Computed values

Formula	Functional	Remark	Result
CdZnTe2 (100) [zincblende (110)] grown on CuInSe2 (101)	r²SCAN+rVV10	-	W_sep 0.564 J/m²; shortest interfacial contact distance 2.65 Å; potential step due to the interface dipole -0.258 eV
I4/mmm Gd2BiO2(101) on Pnma BaSi2O5(100)	r²SCAN+rVV10	this method failed a lab check: work of separation	W_sep 0.755 J/m²
NiSi (001) grown on AlSb (110)	r²SCAN+rVV10	this method failed a lab check: work of separation	W_sep 1.45 J/m²
Fm-3m Pt(100) on Fm-3m HoS(100)	r²SCAN+rVV10	-	W_sep 4.09 J/m²; shortest interfacial contact distance 2.90 Å; work function difference (film minus the substrate) 3.39 eV
TiGa3 (001) grown on WC (10-11)	r²SCAN+rVV10	-	W_sep 4.42 J/m²; shortest interfacial contact distance 2.19 Å; work function difference (film minus the substrate) 0.181 eV
Pd (110) grown on Nb3B2 (110)	r²SCAN+rVV10	-	W_sep 4.97 J/m²; shortest interfacial contact distance 2.53 Å; work function difference (film minus the substrate) 0.0665 eV
Fm-3m LiBr(100) on Pm-3m BaSnO3(100)	r²SCAN+rVV10	-	W_sep 0.642 J/m²; shortest interfacial contact distance 2.02 Å; potential step due to the interface dipole 1.08 eV
Fm-3m TiN(100) on Cc Cu2SiSe3(010)	r²SCAN+rVV10	this method failed a lab check: work of separation	W_sep 0.879 J/m²
Cu2SiS3 (010) grown on t-ZrO2 (100)	r²SCAN+rVV10	-	W_sep 1.58 J/m²; shortest interfacial contact distance 1.66 Å; potential step due to the interface dipole 2.51 eV
TiTe2 (0001) grown on LiF (100)	r²SCAN+rVV10	this method failed a lab check: work of separation	W_sep 0.225 J/m²
AuSn (10-10) grown on Ru (10-10)	r²SCAN+rVV10	-	W_sep 3.14 J/m²; shortest interfacial contact distance 2.69 Å; work function difference (film minus the substrate) -0.547 eV
TiN (100) grown on cubic TaN (100), fit 2	r²SCAN+rVV10	-	W_sep 1.48 J/m²; shortest interfacial contact distance 1.98 Å; work function difference (film minus the substrate) -0.217 eV
Ta2Te3 (20-1) grown on Cr2AlC (10-10)	r²SCAN+rVV10	-	W_sep 0.523 J/m²; shortest interfacial contact distance 2.60 Å; work function difference (film minus the substrate) 0.317 eV
InGaP2 (100) [zincblende (110)] grown on SrSe (100)	r²SCAN+rVV10	-	W_sep 0.438 J/m²; shortest interfacial contact distance 2.82 Å; potential step due to the interface dipole 1.35 eV
NaCl (110) grown on SnO2 (110)	r²SCAN+rVV10	-	W_sep 0.737 J/m²; shortest interfacial contact distance 2.39 Å; potential step due to the interface dipole -1.25 eV
Ru2Si (001) grown on Ca3WO6 (001), fit 2	r²SCAN+rVV10	this method failed a lab check: work of separation	W_sep 1.49 J/m²
Al (100) grown on NiSi3P4 (100)	r²SCAN+rVV10	this method failed a lab check: work of separation	W_sep 1.64 J/m²
HfSe3 (10-1) grown on FeSi (110)	r²SCAN+rVV10	-	W_sep 1.47 J/m²; shortest interfacial contact distance 2.29 Å; potential step due to the interface dipole 0.0198 eV
IrAs3 (100) grown on NaCl (100)	r²SCAN+rVV10	-	W_sep 0.187 J/m²; shortest interfacial contact distance 3.06 Å; potential step due to the interface dipole 0.292 eV
ScAl3N4 (010) [wurtzite (11-20)] grown on WSe2 (0001)	r²SCAN+rVV10	-	W_sep 0.412 J/m²; shortest interfacial contact distance 3.00 Å; potential step due to the interface dipole -0.0723 eV
Pd5B2 (100) grown on LiO (11-20)	r²SCAN+rVV10	this method failed a lab check: work of separation	W_sep 1.41 J/m²
R-3m KSmS2(10-14) on I4/mmm Ba3In2O6(001)	r²SCAN+rVV10	-	W_sep 1.29 J/m²; shortest interfacial contact distance 2.32 Å; potential step due to the interface dipole 1.66 eV
RuAl(110) on HfO2(001) (tetragonal zirconia structure)	r²SCAN+rVV10	this method failed a lab check: a work of adhesion's change between two substrates	W_sep 1.52 J/m²; metal–substrate work of adhesion W_a (not exceeding 2σ_metal) 1.52 J/m²; Young's contact angle 116 deg
P63mc MoN(10-10) on Fd-3m ZnGa2O4(100)	r²SCAN+rVV10	this method failed a lab check: work of separation	W_sep 2.58 J/m²